DFT results

* triclinic NaGdCd10O8S4 (P1, no. 1): DFT-r2SCAN density 6.35 g/cm³, energy above competing phases 136 meV/atom, cohesive energy 3.35 eV/atom
* tetragonal Nb8AsS (P4mm, no. 99): DFT-r2SCAN density 7.91 g/cm³, energy above competing phases 84 meV/atom, cohesive energy 6.09 eV/atom, states at Fermi level 0.87 per eV per atom